formula; case; theory; remark; quadrupole coupling C_Q of ⁷¹Ga [MHz]
amorphous InGaZnO4 (cooled at 3 K/ps); "Ga atom (bonded to 5 O; 2.93 Å from the defect) at interstitial H (charge +1; as a hydroxyl; nearest metals Zn at 2.4 Å, Zn at 2.4 Å, In at 2.5 Å, Ga at 2.6 Å and Ga at 2.9 Å)"; LAK on r²SCAN geometries; "such values missed their lab check; a learned potential made the glass; includes a lasting rearrangement of the glass"; 18.6